Simulation summary

Task: estimate the r2SCAN result for the (0001) facet of Mg$_4$Rh$_2$Ag$_3$ (P-3m1, trigonal) (slab thickness = 8.4 Å).
Answer: mean nearest-neighbour distance 2.687 angstrom, separation of the film's two opposite outermost atomic planes 7.072 angstrom and min. internuclear distance 2.666 angstrom

Task: estimate the HSE06 result for the (010) facet of RbSbF$_3$Br (P-1, triclinic) (slab thickness = 6.8 Å).
Answer: mean nearest-neighbour distance 2.268 angstrom, separation of the film's two opposite outermost atomic planes 4.866 angstrom and min. internuclear distance 1.922 angstrom

Q: What does HSE06 give for the (010) surface of Na5InO4 (Pmmn) (7.6 Å film)?
A: The mean nearest-neighbour distance is 2.142 angstrom, the separation of the film's two opposite outermost atomic planes is 6.995 angstrom and the min. internuclear distance is 2.034 angstrom.

Q: What does r2SCAN give for the (100) surface of W3Mo (P4/nmm) (7.9 Å film)?
A: The mean nearest-neighbour distance is 2.646 angstrom.